Simulation summary

| crystal | space group | system | method | mean distance to the nearest neighbour [Å] | shortest distance from Mo to its first shell of neighbours [Å] | longest distance from Mo to its first shell of neighbours [Å] |
|---|---|---|---|---|---|---|
| Mo2 Se8 Ti1 W1 | No. 156 | uniaxial [11-20] strain of +3.6%, laterally clamped | r2SCAN+D3(BJ) | 2.533 | 2.530 | 2.557 |